crystal	case	method	remark	result
bare TiN(100) surface	reaction C7H5O2* → C7H5O* + O* at a full inhibitor layer of benzoic acid (bound by PhCOOH → C7H5O2* + ½ H2; 5.6 per nm²), A = 1.78 nm² per cell	r2SCAN+rVV10	this method missed its lab check on layers' densities and losses; the products may lie far above their lowest places	reaction energy (to the adsorbed products) 2.36 eV
clean (110) facet of Cu	reaction MoCl5 → MoCl4* + Cl* at a full inhibitor layer of butanethiol (bound by BuSH → C4H9S* + ½ H2; 5.6 per nm²), less one molecule per cell,, A = 1.08 nm² per cell	optB88-vdW//r2SCAN+rVV10	not checked against measurements; the inhibitors move aside, over an unknown barrier	reaction energy (from the separated reactants to the adsorbed products) -2.49 eV
clean (110) facet of W	reaction Ru(EtCp)2 → C14H17Ru* + H* (by C-H scission; Ru(EtCp)2 = bis(ethylcyclopentadienyl)ruthenium) at a full inhibitor layer of butanethiol (bound by BuSH → C4H9S* + ½ H2; 6.1 per nm²), less one molecule per cell,, A = 1.48 nm² per cell	rev-vdW-DF2//r2SCAN+rVV10	not checked against measurements; the reference layer relaxed to a lower form	reaction energy (from the separated reactants to the adsorbed products) 0.74 eV
bare NiAl(110) surface	reaction Hf(OtBu)4 → Hf(OtBu)3* + OtBu* (Hf(OtBu)4 = tetrakis(tert-butoxo)hafnium), A = 0.92 nm² per cell	r2SCAN+rVV10	not checked against measurements	reaction energy (from the separated reactants to the adsorbed products) -0.89 eV
native oxide of Co metal (wurtzite CoO(0001) model, 5.7 bridging OH groups per nm²)	reaction O-H* + HfCl4 → O-HfCl3* + HCl at a full inhibitor layer of (dimethylamino)trimethylsilane (bound by SiMe3(NMe2) + H* → SiC3H9* + C2H7N; 2.8 per nm²), A = 1.40 nm² per cell	rev-vdW-DF2//r2SCAN+rVV10	not checked against measurements; other bonds change too; the inhibitors move aside, over an unknown barrier; this method nearly closes the oxide's gap	reaction energy (from the separated reactants to the separated products) 0.04 eV
methylated amorphous SiO2 with 2.8 Si-CH3/nm² and 1.4 OH/nm² (model of SiOCH)	reaction O-H* + Ir(MeCp)(chd) → O-Ir(chd)* + MeCpH (Ir(MeCp)(chd) = (1,3-cyclohexadiene)(methylcyclopentadienyl)iridium), A = 1.45 nm² per cell	ωB97M-V//r2SCAN+rVV10	not checked against measurements; one patch of a glass that a learned potential made; the slab may have a lower form	reaction energy (from the separated reactants to the adsorbed products) 0.21 eV; reaction energy (from the separated reactants to the separated products) 1.53 eV; reaction energy (from the separated reactants to the separated products, with the surface annealed) 1.32 eV; desorption energy of the gaseous product 1.32 eV
(0001)-oriented 4H-SiC whose topmost Si atoms each carry one chemisorbed H	reaction Si-H* + Hf(OtBu)4 → Si-OtBu* + HfH(OtBu)3 (Hf(OtBu)4 = tetrakis(tert-butoxo)hafnium), A = 1.56 nm² per cell	ωB97M-V//r2SCAN+rVV10	not checked against measurements; on the hexagonally stacked one of this polytype's two terraces	reaction energy (from the separated reactants to the adsorbed products) -0.30 eV; reaction energy (from the separated reactants to the separated products) 0.52 eV; desorption energy of the gaseous product 0.82 eV
Al2O3 (amorphous, 7.2 surface F per nm²)	reaction [C6H6N]H* + Hf(NMe2)4 → [C6H6N]Hf(NMe2)3* + HNMe2 (Hf(NMe2)4 = tetrakis(dimethylamido)hafnium) at a full inhibitor layer of aniline (bound by aniline → aniline*; 0.9 per nm²), A = 1.11 nm² per cell	HSE06-D3(BJ)//r2SCAN+rVV10	not checked against measurements; one patch of a glass that a learned potential made; the slab has a lower form	reaction energy (from the separated reactants to the adsorbed products) -1.51 eV; reaction energy (from the separated reactants to the separated products) -0.66 eV
clean (0001) facet of Co	reaction CoCp(CO)2 → Co(C5H5)(CO)* + CO* (CoCp(CO)2 = dicarbonyl(cyclopentadienyl)cobalt), A = 0.84 nm² per cell	RPBE//r2SCAN+rVV10	not checked against measurements	reaction energy (from the separated reactants to the adsorbed products) -1.07 eV
amine-functionalized monoclinic HfO2(001) bearing 3.8 bridging NH2 and 3.8 bridging OH groups per square nanometer	reaction Hf(NMe2)4 → HfC8H24N4(H)* (in which the surface's O-H bond parts, with what it took from the surface in brackets; Hf(NMe2)4 = tetrakis(dimethylamido)hafnium), A = 1.06 nm² per cell	optB88-vdW//r2SCAN+rVV10	not checked against measurements; the slab has a lower form	reaction energy (from the separated reactants to the adsorbed products, with the surface annealed) -2.02 eV
CoSi2(111) terminating in a Si-Co-Si sandwich layer, without adsorbates	reaction [C4H9S]* + HfCl4 → Cl* + [C4H9S]HfCl3 at a full inhibitor layer of butanethiol (bound by BuSH → C4H9S* + H*; 3.6 per nm²), A = 1.10 nm² per cell	optB88-vdW//r2SCAN+rVV10	not checked against measurements	reaction energy (from the separated reactants to the separated products) 0.78 eV
amorphous Si3N4 with F and NH surface densities of 4.3 and 4.3 nm⁻², respectively	reaction N-H* + Mo(PhEt)2 → N-Mo(PhEt)(PhEt·H)* (Mo(PhEt)2 = bis(ethylbenzene)molybdenum), A = 1.16 nm² per cell	r2SCAN+rVV10	not checked against measurements; a structure isn't fully relaxed; its edge-sharing tetrahedra may be unusually reactive; one patch of a glass that a learned potential made; the slab has a lower form	reaction energy (from the separated reactants to the adsorbed products) 0.17 eV
clean (0001) facet of Ru	reaction Hf(MeCp)2Me2 → Hf(MeCp)2Me* + Me* (Hf(MeCp)2Me2 = dimethylbis(methylcyclopentadienyl)hafnium), A = 1.57 nm² per cell	optB88-vdW//r2SCAN+rVV10	not checked against measurements; other bonds change too	reaction energy (from the separated reactants to the adsorbed products, with the surface annealed) -3.43 eV
clean distorted cubic-phase TaN(100)	reaction MoO2Cl2 → MoO2Cl* + Cl* at a full inhibitor layer of bis(dimethylamino)dimethylsilane (bound by SiMe2(NMe2)2 → SiC4H12N* + C2H6N*; 1.3 per nm²), A = 1.54 nm² per cell	r2SCAN+rVV10	not checked against measurements; its electronic state is in doubt; the ideal slab's distortion is peculiar to this cell	reaction energy (from the separated reactants to the adsorbed products) -6.61 eV
amorphous Ta2O5 with 4.7 OH per nm²	reaction Mo(MeCp)(CO)2(NO) → Mo(CO)2(NO)* + MeCp* (Mo(MeCp)(CO)2(NO) = dicarbonyl(methylcyclopentadienyl)(nitrosyl)molybdenum), 1.27 nm² cell	r2SCAN+rVV10	not checked against measurements; one patch of a glass that a learned potential made; the slab has a lower form	reaction energy (from the separated reactants to the adsorbed products, with the surface annealed) -0.45 eV
amorphous MoO3 slab with a surface OH density of 4.1 per nm², modeling the native oxide on molybdenum	reaction O-H* + Ru(EtCp)2 → O-Ru(EtCp)* + EtCpH (Ru(EtCp)2 = bis(ethylcyclopentadienyl)ruthenium) at a full inhibitor layer of ethanol (bound by EtOH + OH* → C2H5O* + H2O; 3.4 per nm²), less one molecule per cell,, A = 1.46 nm² per cell	optB88-vdW//r2SCAN+rVV10	not checked against measurements; a structure isn't fully relaxed; one patch of a glass that a learned potential made	reaction energy (from the separated reactants to the separated products) 0.32 eV
Cu2O(100) with a bridging-OH density of 5.6 nm⁻² (copper native-oxide model), holding the O-MoO2Br* left when MoO2Br2 reacts with O-H* and releases HBr	reaction MoO2Br* + H2 → MoHOBr(OH)*, A = 1.43 nm² per cell	rev-vdW-DF2//r2SCAN+rVV10	not checked against measurements; the path was followed in a higher electronic state	reaction energy (from the separated reactants to the adsorbed products) 0.49 eV
hydroxylated hexagonal La2O3(0001) (10.0 OH/nm²)	reaction [C4H9S]* + HfCl4 → Cl* + [C4H9S]HfCl3 at a full inhibitor layer of butanethiol (bound by BuSH + OH* → C4H9S* + H2O; 5.8 per nm²), A = 1.20 nm² per cell	HSE06-D3(BJ)//r2SCAN+rVV10	not checked against measurements; other bonds change too; the slab has a lower form; the surface has many forms, and lower ones may exist	reaction energy (from the separated reactants to the adsorbed products) 1.72 eV; reaction energy (from the separated reactants to the separated products) 0.14 eV
H-terminated Si(110) (one H per top-layer Si atom)	reaction Si-H* + RuCp2 → Si-Ru(C5H5)* + CpH (RuCp2 = bis(cyclopentadienyl)ruthenium), A = 1.25 nm² per cell	rev-vdW-DF2//r2SCAN+rVV10	not checked against measurements; the gaseous product is hardly bound there	reaction energy (from the separated reactants to the adsorbed products) 1.61 eV
Si0.5Ge0.5(100) with OH on each dimer's Si and H on its Ge, on alternate sides of the row	reaction Mo(CO)6 → Mo(CO)5* + CO, A = 1.22 nm² per cell	r2SCAN+rVV10	not checked against measurements; one random arrangement of the alloy	reaction energy (from the separated reactants to the adsorbed products) 0.17 eV; reaction energy (from the separated reactants to the separated products) 0.42 eV; desorption energy of the gaseous product 0.26 eV